Computed values

At the GGA-PBEsol level, AuAg4CuSn4 (Pm, #6) (under 4 GPa) shows a volume of 19.8 A^3/atom. According to r²SCAN, TaP (I41md) (+2% uniaxial strain along [001], other dimensions held) has an average nearest-neighbor distance of 2.545 Å, a shortest Ta–X distance (X in the first shell) of 2.545 Å and a distance from tantalum to the furthest atom in its first coordination sphere of 2.547 Å. According to LDA, Hf2CN (I41/amd, #141) (remark: doubtful: it includes the strain energy of another functional's geometry) has an energy relative to the Pmm2 ordering of -8.221 meV per atom. At the r2SCAN+rVV10 level, C2Br6Zn (P21/c, #14) (under 2 GPa) shows an electron effective mass of 1.01 m₀. According to HSE06+D3(BJ), C14H14N4O6 (P-1, #2) (under 4.5 GPa) has a calculated energy band gap of 3.44 eV. According to vdW-DF-cx, ordered Cs0.75Na0.25Te (Immm, #71) (+1.6% [001] uniaxial strain) has a calculated energy band gap of 0.24 eV. According to r²SCAN, NiCuGaAl (F-43m, #216) has a DOS within ~0.2 eV of E_F of 0.218 states/eV per atom and a Fermi-surface average of v_F of 11.01 10⁵ m/s. According to GGA-PBEsol, Ca2Si3O8 (C2/m, #12) has a formation enthalpy of -2.97 eV per atom. At the r2SCAN+D3(BJ) level, ordered Ga0.625Al0.375Se0.625S0.375 (P3m1, #156) (remark: doubtful) shows an electron effective mass of 0.63 m₀. According to MACE-MPA-0 (machine-learned potential), wurtzite magnesium telluride (remark: without LO-TO splitting) has a top zone-centre optical mode of 241 cm⁻¹. According to r2SCAN+SOC, Zr3GaC (Pm-3m, #221) has a DOS within ~0.2 eV of E_F of 0.433 states/eV per atom. According to r²SCAN, Cs2NiF4 (I4/mmm, #139) has a net spin moment of 0.00 Bohr magnetons per atom. According to SevenNet-l3i5 (machine-learned potential), Hf2FeIr3 (Cmmm, #65) (+1.5% [001] uniaxial strain) has a strain energy E_s of 1.668 meV per atom and a σ (uniaxial, tension positive) of 2.261 GPa. According to vdW-DF2, NbCu7 (Fm-3m, #225) (remark: doubtful: the run may have ended in a false, metastable or unconverged electronic or spin state) has a net spin moment of 0.00 Bohr magnetons per atom. At the PBEsol+DMFT level, YMn3Al9 (C2/m) shows a largest long-lived d-shell local moment in the paramagnetic state of 0.900 Bohr magnetons, a largest unscreened (instantaneous) d-shell local moment of 2.148 Bohr magnetons and a quasiparticle mass enhancement of 1.688. At the SG4 level, C10H10O4Te2 (P-1) (at 1 GPa) shows a hole effective mass m_h* harmonically averaged over directions of 1.114 m₀.